Co₃Ti₃SbTe₃ (space group R3m), orbitals: Co Sb Te Ti by r2SCAN+rVV10 -> exfoliation energy per unit area 23.7 meV/Å^2, Co s-projected share of the highest occupied states of the isolated monolayer 1 %, Co d-orbital contribution to the VBM of an isolated layer 37 %, Sb s-projected share of the highest occupied states of the isolated monolayer 0.0 %, relative Sb-p weight at the valence band edge of the isolated layer 0.0 %, Te s-projected share of the highest occupied states of the isolated monolayer 1 %
RbKO (space group R3̄m) by rev-vdW-DF2 -> exfoliation energy per unit area 6.2 meV/Å^2
EuOBr (space group P4/nmm) by r2SCAN+rVV10 -> exfoliation energy per unit area 19.1 meV/Å^2
(H₃O)Na₂(HF)(HF₂)₂F (space group C2/m), orbitals: F H Na O by r2SCAN+rVV10 -> exfoliation energy per unit area 11.2 meV/Å^2, F s-projected share of the highest occupied states of the isolated monolayer 0.0 %, relative F-p weight at the valence band edge of the isolated layer 50 %, H s-projected share of the highest occupied states of the isolated monolayer 0.0 %, Na s-projected share of the highest occupied states of the isolated monolayer 0.0 %, O s-projected share of the highest occupied states of the isolated monolayer 0.0 %
HSi₂O₃Cl (space group R3) by r2SCAN+rVV10 -> exfoliation energy per unit area 9.0 meV/Å^2
LiCdI3 (space group R3m) by r2SCAN+rVV10 -> exfoliation energy per unit area 16.0 meV/Å^2
yttrium(III) chloride (space group C2/m) by r2SCAN+rVV10 -> exfoliation energy per unit area 9.2 meV/Å^2
GaOI (space group Pca2₁) by r2SCAN+D4 -> exfoliation energy per unit area 14.1 meV/Å^2
Re₂Se₃S (space group P1̄) by r2SCAN+rVV10 -> exfoliation energy per unit area 20.9 meV/Å^2
LiMg₃S₂Br₃ (space group P3m1) by r2SCAN+rVV10 -> exfoliation energy per unit area 20.7 meV/Å^2
Bi₂Po₃ (space group R3̄m) by rev-vdW-DF2 -> exfoliation energy per unit area 23.9 meV/Å^2
Cr₃TeBr₇ (space group P3m1) by r2SCAN+rVV10 -> exfoliation energy per unit area 13.9 meV/Å^2
CuZnTaSe₄ (space group I222) by vdW-DF-cx -> exfoliation energy per unit area 18.5 meV/Å^2
bismuth trioxide (space group P4/nmm) by optB86b-vdW -> exfoliation energy per unit area 35.0 meV/Å^2
La₂GeBr₂ (space group P3̄m1) by r2SCAN+rVV10 -> exfoliation energy per unit area 12.3 meV/Å^2
AuSBr (space group P2₁/c) by r2SCAN+D4 -> exfoliation energy per unit area 12.9 meV/Å^2, electron affinity (EA) of the free-standing layer 6.21 eV
silver(I) iodide (space group P3̄m1) by r2SCAN+D4 -> exfoliation energy per unit area 11.7 meV/Å^2
orthorhombic tin(II) sulfide (space group Pnma), orbitals: S Sn by r2SCAN+rVV10 -> exfoliation energy per unit area 31.2 meV/Å^2, S s-projected share of the highest occupied states of the isolated monolayer 1 %, relative S-p weight at the valence band edge of the isolated layer 60 %, Sn s-projected share of the highest occupied states of the isolated monolayer 16 %, relative Sn-p weight at the valence band edge of the isolated layer 22 %, S s contribution to the monolayer conduction band minimum 14 %
magnesium tetrahydroborate (space group P3̄m1) by vdW-DF-cx -> exfoliation energy per unit area 9.4 meV/Å^2